RbPS₃ [No. 71], (110)-oriented surface, film 5.4 angstroms in thickness; PBEsol; surface energy σ: 0.07 J/m^2
Ta₃Ag₂ [No. 139], (110)-oriented surface, film 7.1 angstroms in thickness; HISS (remark: doubtful: it includes the strain energy of another functional's geometry); surface energy σ: 2.11 J/m^2
Pt₄Sn [No. 74], (001)-oriented surface, film 22.0 angstroms in thickness; LDA (remark: doubtful: it includes the strain energy of another functional's geometry); surface energy σ: 2.00 J/m^2
CrRu₂ [No. 194], (101̄0)-oriented surface, film 7.1 angstroms in thickness; PET-OMat-S (machine-learned potential); surface energy σ: 2.61 J/m^2
Cu₂GeS₂Se [No. 44], (010)-oriented surface, film 16.8 angstroms in thickness; r2SCAN; surface energy σ: 0.41 J/m^2
Y₂NO [No. 166], (101̄0)-oriented surface, film 9.8 angstroms in thickness; r²SCAN+D3(BJ) (remark: doubtful: it includes the strain energy of another functional's geometry); surface energy σ: 2.12 J/m^2
InAuAs₂ [No. 12], (010)-oriented surface, film 3.7 angstroms in thickness; r²SCAN+SOC (remark: doubtful: it includes the strain energy of another functional's geometry); surface energy σ: 0.51 J/m^2
In₂Ga₂P₃As [No. 156], (112̄0)-oriented surface, film 10.1 angstroms in thickness; mBEEF (remark: doubtful: it includes the strain energy of another functional's geometry); surface energy σ: 0.49 J/m^2
Ni₈ZnSi₂ [No. 71], (010)-oriented surface, film 9.3 angstroms in thickness; PET-OMAD-S (machine-learned potential); surface energy σ: 2.30 J/m^2
Ag₈Cu [No. 162], (0001)-oriented surface, film 6.9 angstroms in thickness; LDA (remark: doubtful: it includes the strain energy of another functional's geometry); surface energy σ: 1.14 J/m^2
Ti₃Ni₃Ge₂Si [No. 189], (101̄0)-oriented surface, film 16.0 angstroms in thickness; PET-OMat-S (machine-learned potential); surface energy σ: 2.05 J/m^2
β-PbO₂ [No. 136], (110)-oriented surface, film 14.1 angstroms in thickness; PBEsol; surface energy σ: 0.71 J/m^2
Ta₂Se₃ [No. 11], (110)-oriented surface, film 11.9 angstroms in thickness; GAM (remark: doubtful: it includes the strain energy of another functional's geometry); surface energy σ: 0.80 J/m^2
Li₂AuSn₂ [No. 141], (001)-oriented surface, film 14.7 angstroms in thickness; r²SCAN+SOC (remark: doubtful: it includes the strain energy of another functional's geometry); surface energy σ: 0.95 J/m^2
Rb₂ReI₆ [No. 225], (111)-oriented surface, film 13.0 angstroms in thickness; r2SCAN (remark: not the ground state); surface energy σ: 0.06 J/m^2
LaPdP [No. 194], (112̄0)-oriented surface, film 8.5 angstroms in thickness; HSE06 (remark: doubtful: it includes the strain energy of another functional's geometry); surface energy σ: 1.25 J/m^2